Computed values

crystal  case  method  remark  initial-state O 1s binding-energy shift (relative to its element's mean in the defect-free film) [eV]  initial-state O 1s binding-energy shift (relative to the same atom without the defect) [eV]
am-InGaZnO₄  O atom (bonded to 1 In, 1 Ga and 1 Zn; 2.33 Å from the defect) at interstitial H (charge +1; as a hydroxyl; nearest metals Ga at 2.4 Å, Zn at 2.4 Å, Zn at 2.5 Å, Zn at 2.8 Å and Ga at 2.9 Å)  r2SCAN  not checked against measurements; a learned potential made the glass; without the cell's charged background, about 0.2 eV higher per unit of positive charge; with the core hole its sign may differ  -0.60  0.14